DFT results

Compound & Space group & Case & Functional & Remark & Maximum power factor divided by relaxation time at 300 K [×10¹⁰ W/(m K² s)] & Maximum power factor divided by relaxation time at 600 K [×10¹⁰ W/(m K² s)] & Maximum power factor divided by relaxation time at 900 K [×10¹⁰ W/(m K² s)] \\
\hline
NaCN phase III & - & n-type carriers & r²SCAN + spin-orbit coupling & - & 36 & 68 & 87 \\
Mg$_4$B$_6$O$_{13}$ & I$\bar{4}$3m & p-type carriers & HSE06 + spin-orbit coupling & The holes are so heavy that they may hop rather than move in bands, which the calculation assumes & 24 & 25 & 25 \\